DFT results

Compound; Space group; Case; Functional; Remark; Eb to the dislocation (Eb > 0 attractive), EF at midgap, q_core = 0, q_bulk = -2 [eV]; Binding energy to the dislocation in charge state 0 (positive = attractive) [eV]; Binding energy to the dislocation in charge state -2 (positive = attractive) [eV]
GaAs; #216; copper on the gallium sublattice at the Ga-core 90° Shockley partial dislocation, Burgers vector 1/6⟨112⟩, line along ⟨110⟩, glide plane (111), core structure: glide set, with the double-period reconstruction, one defect per 16.0 Å of line; HSE06 on r2SCAN geometries; the same calculation in r2SCAN missed its lab check in Si; 0.81; 1.56; -0.16